formula	system	theory	remark	result
the gas-phase dissociative ionization e⁻ + CH3Br → CH2Br⁺ + H + 2 e⁻	-	B2GP-PLYP-D3(BJ)//ωB97X-D3(BJ)	this method's mean absolute error is over its lab check's limit	thermodynamic threshold (T = 0 K) 12.76 eV
amorphous multicomponent oxide with In, Ga and Zn cations in a mole ratio of 3:1:2	O atom (neighbours Zn at 1.98 Å (which has 4 O), Zn at 1.99 Å (4 O), In at 2.12 Å (5 O), In at 2.20 Å (4 O); 2.84 Å from the defect) at an O vacancy (charge +1; the missing O was bonded to 4 In; nearest metals In at 1.9 Å, In at 2.2 Å, In at 2.3 Å, In at 2.4 Å and Ga at 3.4 Å)	LAK on r²SCAN geometries	a learned potential made the glass; it may ionize in a larger cell	l = 0 component of the spin population in the atom's PAW augmentation sphere 0.010 electrons; p-orbital spin population in the atom's PAW sphere 0.088 electrons